Simulation summary

r2SCAN+rVV10 gives Br₈Ga₂Mg [I-4m2, no. 119] a density of 3.77 g/cm³, an energy above competing phases of 55 meV/atom and a cohesive energy of 2.88 eV/atom.

r2SCAN+rVV10 predicts that GeInS [R-3m, no. 166] has a density of 4.81 g/cm³, an energy above competing phases of 23 meV/atom and a cohesive energy of 3.72 eV/atom.

r2SCAN predicts that Na3WO3N [Pmn21] has a density of 4.15 g/cm³, an energy above competing phases of -6 meV/atom and a cohesive energy of 4.85 eV/atom.

r2SCAN predicts that HgO₃Pb [R-3c, no. 167] has a density of 10.75 g/cm³, an energy above competing phases of 33 meV/atom, a cohesive energy of 3.07 eV/atom and a states at Fermi level of 0.05 per eV per atom.

r2SCAN gives CaCdN [P4/nmm, no. 129] a density of 5.25 g/cm³, an energy above competing phases of 42 meV/atom, a cohesive energy of 3.18 eV/atom and a states at Fermi level of 0.42 per eV per atom.

r2SCAN gives BaSn₄Te₅ [I4/mmm, no. 139] a density of 5.91 g/cm³, an energy above competing phases of 59 meV/atom and a cohesive energy of 3.22 eV/atom.

r2SCAN gives O₂RbTl [R-3m, no. 166] a density of 7.89 g/cm³ and an energy above competing phases of -66 meV/atom.

r2SCAN predicts that CCo₂SnY [Cmcm, no. 63] has a density of 7.36 g/cm³, an energy above competing phases of 91 meV/atom, a cohesive energy of 5.15 eV/atom and a states at Fermi level of 0.45 per eV per atom.